DFT results

compound  symmetry  functional  result
C6H5N3O3  #14  r2SCAN+rVV10  electrons per atom (filled shells, C 2p) 2.6; band centre from the valence band top (filled shells, C 2p) -5.14 eV; electrons per atom (filled shells, H 1s) 0.6; band centre from the valence band top (filled shells, H 1s) -6.48 eV; electrons per atom (filled shells, O 2p) 4.5; band centre from the valence band top (filled shells, O 2p) -2.87 eV
C14H4N4O2S2  #14  r2SCAN+rVV10  electrons per atom (filled shells, N 2p) 3.6; band centre from the valence band top (filled shells, N 2p) -3.51 eV; electrons per atom (filled shells, S 3p) 3.1; band centre from the valence band top (filled shells, S 3p) -3.91 eV